A freestanding sheet of BiInSe2Te (No. 160) (layer count 2) was studied in r2SCAN+D4 (remark: doubtful), where its IP equals 5.57 eV.

Within r2SCAN, the (11-20) surface of wurtzite MgO (P63mc) (13.2 Å film) is found to have an electron affinity of 2.04 eV. When MgO (Fm-3m) is measured, the electron affinity is 1 eV.

Cd6SeSTe4 (P3) was studied in BLYP, where its average volume per atom equals 35.6 A^3/atom.

a CoFe(0 1 0) slab (No. 74) (5.9 Å thick) was studied in PBE, where its WF equals 3.91 eV.

Within PET-MAD-S 1.6 (machine-learned potential), the (100) surface of SrCaGe (Pnma) (8.2 Å film) is found to have a surface energy per unit area of 0.72 J/m^2.

Within HSE06@PBE, a freestanding sheet of Al2GaInSe3Te (No. 8) (1L) (remark: doubtful) is found to have an electron affinity of 3.68 eV.

Within PBE, a SiSn(0 1 0) slab (No. 44) (3.7 Å film with H-terminated surfaces) is found to have a surface energy referenced to the bulk and molecular H2 of 0.187 J/m^2.

Within PBEsol, luzonite-type InGa3P4 (P-43m) is found to have an optical anisotropy Δn (ne − no) of 0.000.

O4RuTi (No. 113) was studied in r2SCAN, where its electronic density of states near the Fermi level (within about 0.4 eV) equals 0.482 states/eV per atom.

Within PBEsol, a neutral Al-on-P antisite in AlGa3P4 (P-43m) (32-atom cell, from the pure elements) is found to have an E_form of 3.49 eV.

Within PBE, In5P4As (R3m) is found to have an enthalpy of formation of -0.26 eV/atom.

Within PBE, a Ni2Pt(0 0 1) slab (No. 71) (7.7 Å thick) is found to have a net magnetization of 0.61 Bohr magnetons per atom.

an AlCu3In2O6(1 0 0) slab (No. 12) (21.1 Å thick) was studied in SCAN, where its electron affinity equals 5.49 eV.

A Ge_P center in IPZn2 (No. 160) (on 1 of 7 sublattice sites) was studied in PBEsol (remark: doubtful: the moment doesn't fit the electron count, so bands are partly filled on this k-mesh), where its total magnetic moment per cell equals 0.546 μB and its maximum spin magnetic moment on a single atom equals 0.042 μB.

A (1 1 0) slab of strontiofluorite (strontium fluoride) (4.1 Å thick) was studied in r2SCAN, where its surface energy per unit area equals 0.58 J/m^2. In the lab, SrF2 (fluorite, Fm-3m) shows a surface energy of 0.356 J/m² (controlled cleavage).

a HfIn2MgO6(11-20) slab (No. 164) (5.2 Å thick) was studied in r2SCAN, where its mean nearest-neighbour distance equals 2.048 Å, its vertical distance between the film's topmost and bottommost nuclei equals 3.930 Å and its shortest interatomic distance equals 1.991 Å.

Within PBEsol, a Ga_Fe center in FeNi3 (No. 123) (+2.4% equibiaxial strain parallel to (001), Ga doping level 25%) is found to have a cell parameter a of 3.570 Å, a unit-cell parameter c of 3.403 Å, an average distance from the dopant site to its 12 nearest neighbors of 2.507 Å and a relative change in mean atomic volume of 0.350 %.

The (100) surface of NiCuAl (I4mm) (5.8 Å film) was studied in PBEsol (remark: doubtful), where its electronic density of states near the Fermi level (within about 0.2 eV) equals 0.494 states/eV per atom.

Within PET-MAD-S 1.6 (machine-learned potential), HfTi2N3 (Immm) is found to have a B0 of 237 GPa.

Within PET-OMat-S+D3(BJ) (machine-learned potential), Ga substituting for Sn in Sn2PtSe6 (P-3m1) (1 in 8) is found to have a substitutional energy of 0.18 eV.

Within r2SCAN, W3Au (Fm-3m) is found to have an average volume per atom of 16.4 A^3/atom.

Within PBE, a CNNb2(11-20) slab (No. 156) (8.3 Å thick) is found to have a mean nearest-neighbour distance of 2.017 Å, a vertical distance between the film's topmost and bottommost nuclei of 6.759 Å and a shortest interatomic distance of 1.972 Å.

NbO5Ta (No. 26) was studied in PBEsol, where its cell parameter a equals 3.557 Å, its lattice parameter b equals 11.98 Å and its unit-cell parameter c equals 5.677 Å.

The (001) surface of Co (Fm-3m) (5.3 Å film) was studied in PBE, where its electronic density of states near the Fermi level (within about 0.2 eV) equals 1.513 states/eV per atom, its near-EF spin polarization equals -78.66 % and its maximum spin magnetic moment on a single atom equals 1.936 μB.